Calculated properties

We ran HSE06 (relaxed in HSE06) on interstitial H in non-crystalline Ga-Zn oxide of metal ratio Ga:Zn = 1:5 (site-averaged) (remark: a learned potential made the glass; not checked against measurements; a larger cell would probably lower r2SCAN's barrier at most sites) and found that its lowest single-hop barrier from metal-bound H to hydroxyl, charge state -1 is 1.07 eV.

When the molecular H2 interstitial defect in low-density a-InGaZnO4 (5.24 g/cc) (mean across sites adjacent to voids) is calculated with r²SCAN (remark: a learned potential made the glass; not checked against measurements), the minimum energy barrier for a single hop from H2 to one H on a metal atom plus a hydroxyl, charge 0 is 0.49 eV and the lowest barrier for an elementary H2 migration step at charge 0 is 0.90 eV.

We ran DD-PBE0 on interstitial H in amorphous In-Ga-Zn oxide (In:Ga:Zn = 3:1:2) (mean over sites) (remark: a learned potential made the glass; not checked against measurements; in r2SCAN it would probably ionise first at some sites) and found that its easiest single-hop barrier for hydrogen migration among the metal cations, charge state -1 is 0.84 eV.

When interstitial H in non-crystalline In-Zn oxide of metal ratio In:Zn = 1:5 (site-averaged) is calculated with DD-PBE0 (remark: a learned potential made the glass; not checked against measurements; only 9 of 24 sites gave a value; a larger cell would probably lower r2SCAN's barrier at most sites), the lowest single-hop barrier from metal-bound H to hydroxyl, charge state -1 is 1.13 eV.

When interstitial H in non-crystalline In-Ga oxide of metal ratio In:Ga = 1:1 (site-averaged) is calculated with DD-PBE0 (remark: a learned potential made the glass; not checked against measurements; only 9 of 32 sites gave a value; in r2SCAN it would probably ionise first at some sites; a larger cell would probably lower r2SCAN's barrier at some sites), the lowest single-hop barrier from metal-bound H to hydroxyl, charge state -1 is 1.19 eV.

We ran HSE06 on substitutional hydrogen on an oxygen site, H_O, in amorphous indium gallium zinc oxide (In:Ga:Zn = 10:1:1) (average over 5 sites with 4 In around the site) (remark: a learned potential made the glass; not checked against measurements; in r2SCAN it would probably ionise first at some sites) and found that its lowest single-hop barrier from metal-bound H to hydroxyl, charge state +1 is 1.03 eV.

We ran HSE06 on a substitutional H on an O site in amorphous indium zinc oxide (In/Zn = 1/3) (mean over 9 sites in a 1 In + 3 Zn environment) (remark: a learned potential made the glass; not checked against measurements; in r2SCAN it would probably ionise first at some sites) and found that its lowest single-hop barrier from metal-bound H to hydroxyl, charge state +1 is 1.20 eV.

When an O vacancy holding two H in amorphous In-Ga-Zn oxide (In:Ga:Zn = 1:4:1) (mean over sites) is calculated with HSE06 (relaxed in HSE06) (remark: a learned potential made the glass; not checked against measurements), the easiest single-hop barrier for hydrogen migration among the metal cations, charge state 0 is 0.91 eV, the minimum single-hop activation energy for 2 M–H → M–H + OH (q = 0) is 1.11 eV and the lowest single-step Ea (2 M–H → H2, q = 0) is 1.46 eV.

When an O vacancy holding one H in amorphous Ga-Zn oxide (Ga:Zn = 1:1) (mean over sites) is calculated with HSE06 (remark: a learned potential made the glass; not checked against measurements), the lowest single-hop barrier from metal-bound H to hydroxyl, charge state +1 is 1.46 eV and the easiest single-hop barrier for hydrogen migration among the metal cations, charge state +1 is 1.92 eV.